Computed values

## AlB2N2P (space group I-4m2)
DFT-r2SCAN results
V/N: 9.4 Å3/atom

## rhombohedral KRhSSe (space group R3m, #160)
N12 results
remark: without LO-TO splitting
highest phonon wavenumber at q = 0 (without LO–TO splitting): 300 cm-1

## half-Heusler NbRuSb (space group F-43m), -1.2% biaxial strain in the (001) plane
DFT-r2SCAN results
total energy per atom referenced to zero strain: 5.432 meV atom⁻¹
average in-plane stress (σ_xx + σ_yy)/2 (tensile > 0): -3.573 GPa

## hexagonal Kr (space group P6_3/mmc, #194)
HSE06+D3 results
calculated band-gap energy: 8.64 eV
measured: Kr (solid, Fm-3m): band gap 11.7 eV

## GaB3P4 (space group Cm)
DFT (LDA) results
shear modulus (VRH average): 110.7 GPa
E_VRH: 264.0 GPa
maximum phonon frequency at Γ (simulation cell): 749.4 cm-1
E_mix (ref. BP and GaP, both P63mc): 220.5 meV atom⁻¹
Poisson's ratio (Hill): 0.193
Vickers hardness (empirical model): 16.71 GPa

## ceria (CeO2) (space group Fm-3m), -1.5% biaxial strain in the (110) plane
DFT-r2SCAN results
total energy per atom referenced to zero strain: 5.652 meV atom⁻¹
average in-plane stress (σ_xx + σ_yy)/2 (tensile > 0): -4.576 GPa

## hexagonal Cd2MnS3 (space group P6_3mc, #186), +3% biaxial strain in the (11-20) plane, other dimensions held
DFT-HSE06 results
remark: not the ground state
lowest optical phonon frequency at Γ (imaginary shown as negative): 29.08 cm-1

## rhombohedral Bi3AlSe6 (space group R3m, #160)
r2SCAN+D3(BJ) results
V/N: 27.0 Å3/atom

## fluorite-type PtSn2, +1.2% biaxial strain in the (110) plane
DFT-HSE06 results
density of states N(E) averaged over approximately E_F ± 0.2 eV: 0.280 states/eV per atom
mean Fermi speed: 10.42 10⁵ m/s
total energy per atom referenced to zero strain: 3.003 meV atom⁻¹
average in-plane stress (σ_xx + σ_yy)/2 (tensile > 0): 1.845 GPa

## Ba2AuP (space group R3m)
DFT-PBEsol results
remark: without LO-TO splitting
highest phonon wavenumber at q = 0 (without LO–TO splitting): 202 cm-1

## trigonal SrNi2Sb2 (space group P-3m1, #164)
HSE12s results
bulk modulus B: 66 GPa

## Cs4RbCuO2Te (space group P4/mmm), +1.12% shear strain between [110] and [001]
GW (G0W0 from r2SCAN) results
calculated band-gap energy: 1.71 eV

## Co3Pt3Ni2 (space group Fmmm)
EAM (force field) results
V/N: 12.2 Å3/atom

## tetragonal CHN, at 1.5 GPa
vdW-DF-C09 results
calculated band-gap energy: 5.54 eV

## trigonal AlPSiS (space group P3m1, #156)
DFT-PBEsol results
calculated band-gap energy: 1.09 eV

## rhombohedral SrGa2H6 (space group R3m, #160), on the lattice of RaGa2H6
r2SCAN+D3(BJ) results
lowest optical phonon frequency at Γ (imaginary shown as negative): -468.4 cm-1